## MoCoRh5In (Pmmm)
PET-OMat-S (machine-learned potential) results
lowest optical phonon frequency at Γ (imaginary shown as negative): 111.5 cm-1

## ZrV2TaN4 (P2/m)
DFT-r2SCAN results
atomic volume: 10 Å³/atom

## BaIn2P2 (P6_3/mmc)
DFT-HSE06 results
calculated lowest direct bandgap: 0.740 eV

## YCoSi2 (Cmcm)
DFT-r2SCAN results
atomic volume: 16 Å³/atom